{"compound": "Ba2SrAlO", "space_group": "#123", "method": "r²SCAN+rVV10", "imaginary part of the dielectric constant due to interband transitions at 3 eV": 5.5, "imaginary part of the dielectric constant due to interband transitions at 5 eV": 3.3}
{"compound": "Mg3In12Bi", "space_group": "#123", "method": "DFT-r2SCAN", "imaginary part of the dielectric constant due to interband transitions at 3 eV": 5.1, "imaginary part of the dielectric constant due to interband transitions at 5 eV": 1.1}